Simulation summary

Crystal & Symmetry & System & Functional & Remark & ΔE_sub [eV] \\
\hline
In6NP5 & Pmm2 & Fe_In center (site 4 of 4), 1-in-12 replacement & N12 & doubtful: it includes the strain energy of another functional's geometry & 1.7 \\
LaNiBi & P63/mmc & Sb substituting for Bi, 1 in 12 & rVV10 & doubtful: it includes the strain energy of another functional's geometry & -0.7 \\
La2FeSnO6 & R-3 & Zr_La center, 1-in-6 replacement & r2SCAN+rVV10 & not the ground state; doubtful: it includes the strain energy of another functional's geometry & 1.4 \\
Mg5ZnO6 & R32 & Cd_Zn center, 1-in-4 replacement & AM05 & doubtful: it includes the strain energy of another functional's geometry & 1.2 \\
CdZn2S2Te & Imm2 & Br_Te center, 1-in-5 replacement & r2SCAN & doubtful: a missing or small moment may come from starting with too little spin, or none & 0.1 \\
LaAu2ZnGa & I-4m2 & Ni_Au center, 1-in-10 replacement & HSE06 & doubtful: it includes the strain energy of another functional's geometry & 0.5 \\
Mg5Ni & P-62m & Sn_Mg center (next to 10 Mg and 2 Ni), 1-in-30 replacement & PET-OMat-S (machine-learned potential) & - & -0.6 \\
skutterudite SrRu4Sb12 & - & As_Sb center, 1-in-24 replacement & BEEF-vdW & doubtful: it includes the strain energy of another functional's geometry & 0.0 \\
ZnCN2 & I-42d & Cd_Zn center, 1-in-12 replacement & LDA & doubtful: it includes the strain energy of another functional's geometry & 1.0 \\
HfPd5Al & P4/mmm & Pt_Pd center (12-fold site), 1-in-20 replacement & r2SCAN & - & -0.3 \\
Sr3Cu2Zn2As4 & P-3m1 & Hg substituting for Cu, 1 in 6 & r2SCAN & - & 1.1 \\
cinnabar-type HgSe & - & Pb_Hg center, 1-in-12 replacement & vdW-DF3-opt2 & doubtful: it includes the strain energy of another functional's geometry & -0.4 \\
B20 RuGe & P213 & Sn_Ru center, 1-in-16 replacement & r2SCAN+rVV10 & - & 2.5 \\
Ba2WO3F4 & Cc & Br substituting for O (site 3 of 3), 1 in 12 & PBEsol & - & 5.1 \\
tavorite-type LiFeSO4F & - & Te_S center, 1-in-4 replacement & r2SCAN+rVV10 & doubtful: it includes the strain energy of another functional's geometry & 2.3 \\
pyroxene-type BiGaO3 & - & As_Bi center, 1-in-8 replacement & SevenNet-0 (machine-learned potential) & - & 0.7 \\